crystal, symmetry, case, functional, remark, result
Mg4NSbBr2, "I-4m2, no. 119", -, PBEsol, -, lattice constant a 5.281 Å; lattice constant c 11.95 Å; density 3.915 g/cm³; mean distance to the nearest neighbour 2.449 Å
CrAlO2Cl2, "Pmm2, no. 25", "+3% [010] uniaxial strain, lateral dimensions fixed", LDA+U, doubtful, electron effective mass 1.17 electron masses